{"formula": "amorphous InGaZnO4 with a low mass density of 4.75 g cm⁻³", "case": "O atom (bonded to 1 In, 1 Ga and 1 Zn; 3.82 Å from the defect) at interstitial H (charge -1; as H on metal; nearest metals In at 1.8 Å, Ga at 2.8 Å, In at 3.1 Å, In at 3.1 Å and Zn at 3.2 Å)", "xc": "HSE06 on r2SCAN geometries", "remark": "such values missed their lab check; a learned potential made the glass; usually not the lowest form at this charge", "NQCC C_Q for ¹⁷O [MHz]": 3.31}